When thermal Rh ALD (CpRh(COD) + H$_2$O) on Rh(111) (doses: 10 Pa for 2 s then 100 Pa for 10 s, with 5 s purges, cod: 1,5-cyclooctadiene) is calculated with a mean-field microkinetic model on r2SCAN+rVV10//rev-vdW-DF2 (worse than guessing on published processes) (remark: this model missed its lab check; the model has no sink for the precursor's carbon, so any that stays limits growth; the slab's lower magnetic state isn't used), the lower limit of the ALD temperature window (scanned from 50 to 400 °C) is 400 °C.